| crystal | system | functional | remark | Hf 4f7/2 core ionization energy (relative to the vacuum level of the surface with no adsorbate, calibrated using one experimental peak) [eV] |
|---|---|---|---|---|
| amorphous HfO2 with a surface fluorine density of 6.7 nm⁻² | surface Hf atom (bonded to 5 O and F, and to O of the adsorbate; 3.3 Å below the adsorbate-free surface's top heavy atom) beside intact adsorbed acetylacetone (enol), adsorbate coverage of 0.84 per nm² | r²SCAN ΔSCF on r²SCAN+rVV10 geometries | its lab check passed, but had no case like this; one small patch, and a learned potential made the glass; the surface is metastable, as it has a lower form; its calibration, in a metal, may not carry over; less sure for a transition metal in a compound | 22.57 |